First-principles data

* Sc₆FeCoAg₄ (space group Amm2): optB86b-vdW (remark: doubtful: it includes the strain energy of another functional's geometry) mixing energy relative to Sc₃CoAg₂ and Sc₃FeAg₂ in the Cmmm structure 0.190 meV atom⁻¹